With r²SCAN, we obtain for Ba2PdPt4In3 (P-4m2) an E_form of -0.7 eV per atom.

With r²SCAN, we obtain for Gd3Al4CmO12 (Pm) an E_form of -3.6 eV per atom.

With r²SCAN, we obtain for LuRhAl (Pnma) an E_form of -1.0 eV per atom.

Calculations on CdIn6Cl8 (R-3) with r2SCAN+rVV10 yield an E_form of -1.1 eV per atom.